Task: estimate the r²SCAN+rVV10 result for Fe2SeS [P4mm].
Answer: Fe c-axis RMS displacement at 298 K 0.132 Å, rms vibrational amplitude of iron in a direction perpendicular to c at 298 K 0.099 Å, Se c-axis RMS displacement at 298 K 0.109 Å, rms vibrational amplitude of selenium in a direction perpendicular to c at 298 K 0.113 Å, S c-axis RMS displacement at 298 K 0.111 Å and rms vibrational amplitude of sulfur in a direction perpendicular to c at 298 K 0.112 Å

Task: estimate the r2SCAN meta-GGA result for triclinic ordered TiGe0.25Si1.75 [P-1].
Answer: Si a-axis RMS displacement at 298 K 0.063 Å, root mean square displacement (RMSD) of Si along the crystallographic b axis at 298 K 0.073 Å and Si c-axis RMS displacement at 298 K 0.066 Å

Q: What does r2SCAN meta-GGA give for Ga-1212 (Sr2YCu2GaO7)?
A: The Cu a-axis RMS displacement at 298 K is 0.093 Å, the root mean square displacement (RMSD) of Cu along the crystallographic b axis at 298 K is 0.058 Å, the Cu c-axis RMS displacement at 298 K is 0.058 Å, the Ga a-axis RMS displacement at 298 K is 0.066 Å, the root mean square displacement (RMSD) of Ga along the crystallographic b axis at 298 K is 0.079 Å and the Ga c-axis RMS displacement at 298 K is 0.077 Å.

Q: What does r2SCAN meta-GGA give for tetragonal intermetallic LaFe4Al8 [I4/mmm]?
A: The La c-axis RMS displacement at 298 K is 0.072 Å, the rms vibrational amplitude of lanthanum in a direction perpendicular to c at 298 K is 0.065 Å, the Fe c-axis RMS displacement at 298 K is 0.065 Å, the rms vibrational amplitude of iron in a direction perpendicular to c at 298 K is 0.067 Å, the Al c-axis RMS displacement at 298 K is 0.080 Å and the rms vibrational amplitude of aluminum in a direction perpendicular to c at 298 K is 0.076 Å.

Task: estimate the r2SCAN meta-GGA result for rhombohedral Ti3W(PO4)6 [R3].
Answer: Ti c-axis RMS displacement at 298 K 0.073 Å, rms vibrational amplitude of titanium in a direction perpendicular to c at 298 K 0.068 Å, W c-axis RMS displacement at 298 K 0.063 Å, rms vibrational amplitude of tungsten in a direction perpendicular to c at 298 K 0.059 Å, P c-axis RMS displacement at 298 K 0.077 Å and rms vibrational amplitude of phosphorus in a direction perpendicular to c at 298 K 0.070 Å

Q: What does r2SCAN meta-GGA give for monoclinic NaEr(SO4)2 [P21/m]?
A: The S a-axis RMS displacement at 298 K is 0.084 Å, the root mean square displacement (RMSD) of S along the crystallographic b axis at 298 K is 0.085 Å, the S c-axis RMS displacement at 298 K is 0.088 Å, the O a-axis RMS displacement at 298 K is 0.112 Å, the root mean square displacement (RMSD) of O along the crystallographic b axis at 298 K is 0.116 Å and the O c-axis RMS displacement at 298 K is 0.114 Å.

Task: estimate the r2SCAN meta-GGA result for Rb2Zn3S4 [Ibam].
Answer: Rb a-axis RMS displacement at 298 K 0.156 Å, root mean square displacement (RMSD) of Rb along the crystallographic b axis at 298 K 0.141 Å, Rb c-axis RMS displacement at 298 K 0.154 Å, Zn a-axis RMS displacement at 298 K 0.110 Å, root mean square displacement (RMSD) of Zn along the crystallographic b axis at 298 K 0.115 Å and Zn c-axis RMS displacement at 298 K 0.124 Å

Q: What does r²SCAN+U give for monoclinic Ba2Ni(OH)6 [P21/c]?
A: The Ba a-axis RMS displacement at 298 K is 0.110 Å, the root mean square displacement (RMSD) of Ba along the crystallographic b axis at 298 K is 0.112 Å, the Ba c-axis RMS displacement at 298 K is 0.106 Å, the Ni a-axis RMS displacement at 298 K is 0.102 Å, the root mean square displacement (RMSD) of Ni along the crystallographic b axis at 298 K is 0.103 Å and the Ni c-axis RMS displacement at 298 K is 0.097 Å.

Q: What does r2SCAN meta-GGA give for tetragonal intermetallic Nb2FePtSn2 [I-42d]?
A: The Nb c-axis RMS displacement at 298 K is 0.062 Å, the rms vibrational amplitude of niobium in a direction perpendicular to c at 298 K is 0.062 Å, the Fe c-axis RMS displacement at 298 K is 0.063 Å, the rms vibrational amplitude of iron in a direction perpendicular to c at 298 K is 0.064 Å, the Pt c-axis RMS displacement at 298 K is 0.060 Å and the rms vibrational amplitude of platinum in a direction perpendicular to c at 298 K is 0.060 Å.

Task: estimate the r2SCAN meta-GGA result for BiPO4 [P21/m].
Answer: O a-axis RMS displacement at 298 K 0.110 Å, root mean square displacement (RMSD) of O along the crystallographic b axis at 298 K 0.113 Å and O c-axis RMS displacement at 298 K 0.102 Å

Q: What does r2SCAN meta-GGA give for monoclinic Ca2MgMoO6 (calcium magnesium molybdenum oxide) [P21/c]?
A: The Mo a-axis RMS displacement at 298 K is 0.059 Å, the root mean square displacement (RMSD) of Mo along the crystallographic b axis at 298 K is 0.058 Å, the Mo c-axis RMS displacement at 298 K is 0.057 Å, the O a-axis RMS displacement at 298 K is 0.081 Å, the root mean square displacement (RMSD) of O along the crystallographic b axis at 298 K is 0.080 Å and the O c-axis RMS displacement at 298 K is 0.081 Å.

Task: estimate the r2SCAN meta-GGA result for Gd2W2O9 [P21/c].
Answer: Gd a-axis RMS displacement at 298 K 0.075 Å, root mean square displacement (RMSD) of Gd along the crystallographic b axis at 298 K 0.074 Å, Gd c-axis RMS displacement at 298 K 0.076 Å, W a-axis RMS displacement at 298 K 0.056 Å, root mean square displacement (RMSD) of W along the crystallographic b axis at 298 K 0.061 Å and W c-axis RMS displacement at 298 K 0.063 Å

Q: What does r2SCAN meta-GGA give for orthorhombic lithium disilicate [Ccc2]?
A: The O a-axis RMS displacement at 298 K is 0.096 Å, the root mean square displacement (RMSD) of O along the crystallographic b axis at 298 K is 0.098 Å and the O c-axis RMS displacement at 298 K is 0.089 Å.

Task: estimate the r2SCAN meta-GGA result for monoclinic La2Ti4O11 (lanthanum titanium oxide) [C2/c].
Answer: O a-axis RMS displacement at 298 K 0.089 Å, root mean square displacement (RMSD) of O along the crystallographic b axis at 298 K 0.085 Å and O c-axis RMS displacement at 298 K 0.081 Å

Q: What does r²SCAN+U give for tetragonal NiRhTeO6 [P42nm]?
A: The O c-axis RMS displacement at 298 K is 0.062 Å and the rms vibrational amplitude of oxygen in a direction perpendicular to c at 298 K is 0.076 Å.

Task: estimate the r²SCAN+U result for trigonal LiMnVF6 (lithium manganese vanadium fluoride) [P321].
Answer: Li c-axis RMS displacement at 298 K 0.139 Å, rms vibrational amplitude of lithium in a direction perpendicular to c at 298 K 0.113 Å, Mn c-axis RMS displacement at 298 K 0.083 Å, rms vibrational amplitude of manganese in a direction perpendicular to c at 298 K 0.090 Å, V c-axis RMS displacement at 298 K 0.077 Å and rms vibrational amplitude of vanadium in a direction perpendicular to c at 298 K 0.078 Å

Task: estimate the r2SCAN meta-GGA result for tetragonal pentavanadium trisilicide [I4/mcm].
Answer: V c-axis RMS displacement at 298 K 0.063 Å, rms vibrational amplitude of vanadium in a direction perpendicular to c at 298 K 0.058 Å, Si c-axis RMS displacement at 298 K 0.071 Å and rms vibrational amplitude of silicon in a direction perpendicular to c at 298 K 0.060 Å

Q: What does r2SCAN meta-GGA give for orthorhombic dihydroxyaluminum sodium carbonate [Imma]?
A: The Na a-axis RMS displacement at 298 K is 0.126 Å, the root mean square displacement (RMSD) of Na along the crystallographic b axis at 298 K is 0.148 Å, the Na c-axis RMS displacement at 298 K is 0.121 Å, the Al a-axis RMS displacement at 298 K is 0.069 Å, the root mean square displacement (RMSD) of Al along the crystallographic b axis at 298 K is 0.100 Å and the Al c-axis RMS displacement at 298 K is 0.082 Å.

Q: What does r²SCAN+U give for monoclinic MgNiSi2O6 [C2/c]?
A: The Mg a-axis RMS displacement at 298 K is 0.084 Å, the root mean square displacement (RMSD) of Mg along the crystallographic b axis at 298 K is 0.077 Å, the Mg c-axis RMS displacement at 298 K is 0.071 Å, the Ni a-axis RMS displacement at 298 K is 0.066 Å, the root mean square displacement (RMSD) of Ni along the crystallographic b axis at 298 K is 0.064 Å and the Ni c-axis RMS displacement at 298 K is 0.061 Å.

Task: estimate the r2SCAN meta-GGA result for orthorhombic Ca2MgP2 (calcium magnesium phosphide) [Cmc21].
Answer: P a-axis RMS displacement at 298 K 0.082 Å, root mean square displacement (RMSD) of P along the crystallographic b axis at 298 K 0.091 Å and P c-axis RMS displacement at 298 K 0.100 Å

Task: estimate the r2SCAN meta-GGA result for monoclinic cesium lithium chromate [P21/c].
Answer: Cr a-axis RMS displacement at 298 K 0.119 Å, root mean square displacement (RMSD) of Cr along the crystallographic b axis at 298 K 0.128 Å, Cr c-axis RMS displacement at 298 K 0.117 Å, O a-axis RMS displacement at 298 K 0.164 Å, root mean square displacement (RMSD) of O along the crystallographic b axis at 298 K 0.175 Å and O c-axis RMS displacement at 298 K 0.171 Å

Task: estimate the r2SCAN meta-GGA result for ZnPtF6 [P-31c].
Answer: Zn c-axis RMS displacement at 298 K 0.086 Å, rms vibrational amplitude of zinc in a direction perpendicular to c at 298 K 0.091 Å, Pt c-axis RMS displacement at 298 K 0.072 Å, rms vibrational amplitude of platinum in a direction perpendicular to c at 298 K 0.077 Å, F c-axis RMS displacement at 298 K 0.113 Å and rms vibrational amplitude of fluorine in a direction perpendicular to c at 298 K 0.107 Å

Q: What does r²SCAN+rVV10 give for rhombohedral AlGeTe [R-3m]?
A: The Al c-axis RMS displacement at 298 K is 0.122 Å, the rms vibrational amplitude of aluminum in a direction perpendicular to c at 298 K is 0.116 Å, the Ge c-axis RMS displacement at 298 K is 0.115 Å, the rms vibrational amplitude of germanium in a direction perpendicular to c at 298 K is 0.109 Å, the Te c-axis RMS displacement at 298 K is 0.132 Å and the rms vibrational amplitude of tellurium in a direction perpendicular to c at 298 K is 0.108 Å.

Task: estimate the r2SCAN meta-GGA result for trigonal potassium hexacyanoplatinate(IV) [P-31m].
Answer: K c-axis RMS displacement at 298 K 0.209 Å, rms vibrational amplitude of potassium in a direction perpendicular to c at 298 K 0.181 Å, Pt c-axis RMS displacement at 298 K 0.139 Å, rms vibrational amplitude of platinum in a direction perpendicular to c at 298 K 0.158 Å, C c-axis RMS displacement at 298 K 0.178 Å and rms vibrational amplitude of carbon in a direction perpendicular to c at 298 K 0.184 Å

Q: What does r2SCAN meta-GGA give for triclinic IrP3O9 [P-1]?
A: The Ir a-axis RMS displacement at 298 K is 0.068 Å, the root mean square displacement (RMSD) of Ir along the crystallographic b axis at 298 K is 0.075 Å, the Ir c-axis RMS displacement at 298 K is 0.069 Å, the P a-axis RMS displacement at 298 K is 0.080 Å, the root mean square displacement (RMSD) of P along the crystallographic b axis at 298 K is 0.076 Å and the P c-axis RMS displacement at 298 K is 0.080 Å.

Task: estimate the r2SCAN meta-GGA result for trigonal MgSnTeO6 [P321].
Answer: Mg c-axis RMS displacement at 298 K 0.076 Å, rms vibrational amplitude of magnesium in a direction perpendicular to c at 298 K 0.076 Å, Sn c-axis RMS displacement at 298 K 0.062 Å, rms vibrational amplitude of tin in a direction perpendicular to c at 298 K 0.056 Å, Te c-axis RMS displacement at 298 K 0.059 Å and rms vibrational amplitude of tellurium in a direction perpendicular to c at 298 K 0.051 Å

Task: estimate the r2SCAN meta-GGA result for monoclinic sodium octafluorotantalate [C2/c].
Answer: F a-axis RMS displacement at 298 K 0.133 Å, root mean square displacement (RMSD) of F along the crystallographic b axis at 298 K 0.134 Å and F c-axis RMS displacement at 298 K 0.142 Å

Q: What does r²SCAN+U give for tetragonal La438 [I4/mmm]?
A: The La c-axis RMS displacement at 298 K is 0.069 Å, the rms vibrational amplitude of lanthanum in a direction perpendicular to c at 298 K is 0.074 Å, the Ni c-axis RMS displacement at 298 K is 0.123 Å, the rms vibrational amplitude of nickel in a direction perpendicular to c at 298 K is 0.063 Å, the O c-axis RMS displacement at 298 K is 0.099 Å and the rms vibrational amplitude of oxygen in a direction perpendicular to c at 298 K is 0.079 Å.

Task: estimate the r2SCAN meta-GGA result for hexagonal intermetallic Zr5CuBi3 [P63/mcm].
Answer: Zr c-axis RMS displacement at 298 K 0.075 Å, rms vibrational amplitude of zirconium in a direction perpendicular to c at 298 K 0.076 Å, Cu c-axis RMS displacement at 298 K 0.109 Å, rms vibrational amplitude of copper in a direction perpendicular to c at 298 K 0.085 Å, Bi c-axis RMS displacement at 298 K 0.077 Å and rms vibrational amplitude of bismuth in a direction perpendicular to c at 298 K 0.072 Å

Task: estimate the r2SCAN meta-GGA result for Zn2Sn3O8 [P63mc].
Answer: Zn c-axis RMS displacement at 298 K 0.086 Å, rms vibrational amplitude of zinc in a direction perpendicular to c at 298 K 0.080 Å, Sn c-axis RMS displacement at 298 K 0.082 Å, rms vibrational amplitude of tin in a direction perpendicular to c at 298 K 0.057 Å, O c-axis RMS displacement at 298 K 0.086 Å and rms vibrational amplitude of oxygen in a direction perpendicular to c at 298 K 0.074 Å

Task: estimate the r2SCAN meta-GGA result for Ga7AlO12 [P-1].
Answer: O a-axis RMS displacement at 298 K 0.071 Å, root mean square displacement (RMSD) of O along the crystallographic b axis at 298 K 0.071 Å and O c-axis RMS displacement at 298 K 0.070 Å

Q: What does r²SCAN+U give for orthorhombic Rb2CrF5 (rubidium chromium fluoride) [Pnma]?
A: The Rb a-axis RMS displacement at 298 K is 0.132 Å, the root mean square displacement (RMSD) of Rb along the crystallographic b axis at 298 K is 0.118 Å, the Rb c-axis RMS displacement at 298 K is 0.130 Å, the Cr a-axis RMS displacement at 298 K is 0.090 Å, the root mean square displacement (RMSD) of Cr along the crystallographic b axis at 298 K is 0.083 Å and the Cr c-axis RMS displacement at 298 K is 0.090 Å.